Simulation summary

With LDA, we obtain for Au$_5$CuSn$_6$ (P-31m, #162) a formation energy of -0.09 eV/atom.
With optB88-vdW, we obtain for the (001) facet of Sb$_3$Te$_2$Se$_2$ (C2/m, #12) (film thickness 14.3 Å) a density of states within about 0.2 eV of the Fermi level of 0.317 states/eV per atom.